DFT results

[ωB97X-D3(BJ)] gas-phase silylation reaction TaI5 + SiHCl3 → Ta(SiCl3)I4 + HI (remark: an atom bridges the metal and another atom in the product): d(Ta–Si) of the new bond in the first product = 2.57 Å, Mayer bond order (MBO) of the newly formed Ta–Si bond in the first product = 0.86, q_Hirshfeld(Ta) in product 1 = 0.27 e